Co₂Ni₅Ga₄Sb₄ (#12) by r²SCAN+rVV10 -> ΔE_f -0.22 eV/atom
Ag16HfTa14MoO48 (R3) by r²SCANh -> ΔE_f -2.22 eV/atom
Eu3GaO (Cmcm) by DFT (r2SCAN) -> ΔE_f -1.41 eV/atom
CoMnScSbO6 (R3) by DFT (r2SCAN) -> ΔE_f -2.14 eV/atom